{"formula": "CaSrTeSe", "sg": "Pnma", "xc": "r2SCAN+rVV10", "crystal density [g/cm3]": 4.43, "cohesive energy Ec [eV atom⁻¹]": 4.46}